{"compound": "Mn3Co4Al", "space_group": "I4/mmm", "system": "(114) surface, ending in Mn3Co4Al over Mn3Co4Al", "method": "r2SCAN", "local moment on the cobalt atoms nearest the surface [μ_B]": 1.62, "local moment on the manganese atoms nearest the surface [μ_B]": 3.49}